r²SCAN-D4//ωB97X-D3(BJ) run on Mn(NH2)(CO)2⁻ formation through loss of neutral CO in DEA to gaseous Mn(NH2)(CO)3 (remark: not checked against measurements; the double hybrid and the other functionals disagree; a ground state's spin is unsure) finished: thermochemical threshold at 0 K = 0.41 eV
ωB97M-V//ωB97X-D3(BJ) run on gas-phase dissociative ionization e⁻ + NEtMe2 → NMe2⁺ (rearranged) + C2H5 + 2 e⁻, parent molecule: ethyldimethylamine finished: thermochemical threshold at 0 K = 9.01 eV
CCSD(T)//ωB97X-D3(BJ) run on the gas-phase dissociative electron attachment e⁻ + BCl3(py) → BCl2(py) + Cl⁻, py: pyridine (remark: not checked against measurements) finished: thermochemical threshold at 0 K = 0.21 eV
PBE0-D3(BJ)//ωB97X-D3(BJ) run on gas-phase ion-pair formation e⁻ + MoO2(NMe2) → MoO2⁻ + NMe2⁺ (rearranged) + e⁻ (remark: not checked against measurements) finished: thermochemical threshold at 0 K = 7.62 eV
PBE0-D3(BJ)//ωB97X-D3(BJ) run on gas-phase dissociative electron attachment e⁻ + MgCp(NEt2) → Mg(NEt2)⁻ + Cp (remark: not checked against measurements) finished: thermochemical threshold at 0 K = 2.50 eV
ωB97M-V//ωB97X-D3(BJ) run on gas-phase ion-pair formation e⁻ + AlMe2(iPr-amd) → AlMe2⁺ + iPr-amd⁻ + e⁻, iPr-amd: N,N'-diisopropylacetamidinato (remark: not checked against measurements) finished: thermochemical threshold at 0 K = 9.42 eV
PBE0-D3(BJ)//ωB97X-D3(BJ) run on gas-phase dissociative electron capture by Pt(OH)(2,4-pentanedionate) yielding Pt(OH)⁻ and the neutral 2,4-pentanedionate radical, acac: acetylacetonato (remark: not checked against measurements) finished: thermochemical threshold at 0 K = 1.72 eV
PBE0-D3(BJ)//ωB97X-D3(BJ) run on gas-phase ion-pair formation e⁻ + MnCp(C2H4)(CO)2 → Mn(C2H4)(CO)2⁺ + Cp⁻ + e⁻ (remark: not checked against measurements; the double hybrid and the other functionals disagree) finished: thermochemical threshold at 0 K = 8.06 eV
CCSD(T)//ωB97X-D3(BJ) run on the gas-phase dissociative electron attachment e⁻ + ZrCl2(NEtMe) → ZrCl(NEtMe)⁻ + Cl (remark: not checked against measurements) finished: thermochemical threshold at 0 K = 4.48 eV
ωB97M-V//ωB97X-D3(BJ) run on the gas-phase dissociative ionization e⁻ + MoO2Cl2(thf) → MoO2Cl2 + THF⁺ + 2 e⁻, thf: tetrahydrofuran (remark: not checked against measurements) finished: thermochemical threshold at 0 K = 9.81 eV
PBE0-D3(BJ)//ωB97X-D3(BJ) run on gas-phase dissociative ionization e⁻ + V(NtBu)F3 → VF3⁺ + NtBu + 2 e⁻ (remark: not checked against measurements; the double hybrid and the other functionals disagree) finished: thermochemical threshold at 0 K = 13.62 eV
ωB97M-V//ωB97X-D3(BJ) run on dissociative electron ionisation of isolated ScCl2(NiPr2) (products: ScCl2, rearranged NiPr2⁺, 2 e⁻) (remark: not checked against measurements) finished: thermochemical threshold at 0 K = 8.54 eV
CCSD(T)//ωB97X-D3(BJ) run on SnF4⁻ formation through loss of neutral AsH3 in DEA to gaseous SnF4(AsH3) (remark: not checked against measurements) finished: thermochemical threshold at 0 K = -1.95 eV
r²SCAN-D4//ωB97X-D3(BJ) run on gas-phase ion-pair formation e⁻ + Mo(NtBu)2(NMe2) → Mo(NtBu)2⁻ + NMe2⁺ (rearranged) + e⁻ (remark: not checked against measurements) finished: thermochemical threshold at 0 K = 8.23 eV
PBE0-D3(BJ)//ωB97X-D3(BJ) run on reaction Cr(CO)4(PH3)(g) + e⁻ → Cr(CO)3(PH3)⁺(g) + CO(g) + 2e⁻ (remark: not checked against measurements; a ground state's spin is unsure) finished: thermochemical threshold at 0 K = 8.01 eV
PBE0-D3(BJ)//ωB97X-D3(BJ) run on gas-phase dissociative electron attachment e⁻ + Pd(OH)(dmap) → Pd(OH)⁻ + dmap, dmap: 1-dimethylamino-2-propoxo (remark: not checked against measurements) finished: thermochemical threshold at 0 K = 1.70 eV